Simulation summary

SrLaMnTaO6 (Pc); r2SCAN+U; B/G: 2.27; longitudinal wave speed cL: 5.82 km s⁻¹; shear wave velocity: 3.07 km s⁻¹; mean sound velocity vm: 3.43 km s⁻¹; Debye temp.: 431 K; minimal lattice thermal conductivity (k_min): 1.2 W/mK
MgZr2 (C2/m); r2SCAN (remark: metallic, and in good metals electrons carry most of the heat); B/G: 1.86; longitudinal wave speed cL: 4.99 km s⁻¹; shear wave velocity: 2.79 km s⁻¹; mean sound velocity vm: 3.10 km s⁻¹; Debye temp.: 326 K; minimal lattice thermal conductivity (k_min): 0.73 W/mK
CuZnTe2 (R3m); r2SCAN+rVV10 (remark: metallic, and in good metals electrons carry most of the heat); B/G: 3.44; longitudinal wave speed cL: 3.63 km s⁻¹; shear wave velocity: 1.66 km s⁻¹; mean sound velocity vm: 1.87 km s⁻¹; Debye temp.: 188 K; minimal lattice thermal conductivity (k_min): 0.44 W/mK
Ca3NiO6Ti (R-3c); r2SCAN+U; B/G: 1.73; longitudinal wave speed cL: 7.26 km s⁻¹; shear wave velocity: 4.15 km s⁻¹; mean sound velocity vm: 4.61 km s⁻¹; Debye temp.: 601 K; minimal lattice thermal conductivity (k_min): 1.7 W/mK
As2BaFeNi (I-4m2); r2SCAN (remark: metallic, and in good metals electrons carry most of the heat); B/G: 1.97; longitudinal wave speed cL: 4.16 km s⁻¹; shear wave velocity: 2.29 km s⁻¹; mean sound velocity vm: 2.55 km s⁻¹; Debye temp.: 277 K; minimal lattice thermal conductivity (k_min): 0.65 W/mK
RbAu3Ga2 (Pnma); r2SCAN (remark: metallic, and in good metals electrons carry most of the heat); B/G: 3.08; longitudinal wave speed cL: 3.08 km s⁻¹; shear wave velocity: 1.47 km s⁻¹; mean sound velocity vm: 1.65 km s⁻¹; Debye temp.: 175 K; minimal lattice thermal conductivity (k_min): 0.42 W/mK
AuF3 (gold(III) fluoride) (P6_122); r2SCAN+rVV10; B/G: 2.61; longitudinal wave speed cL: 2.59 km s⁻¹; shear wave velocity: 1.30 km s⁻¹; mean sound velocity vm: 1.46 km s⁻¹; Debye temp.: 177 K; minimal lattice thermal conductivity (k_min): 0.48 W/mK
MnSe4V (C2/m); r2SCAN+rVV10 (remark: metallic, and in good metals electrons carry most of the heat); B/G: 1.85; longitudinal wave speed cL: 3.56 km s⁻¹; shear wave velocity: 1.99 km s⁻¹; mean sound velocity vm: 2.22 km s⁻¹; Debye temp.: 241 K; minimal lattice thermal conductivity (k_min): 0.56 W/mK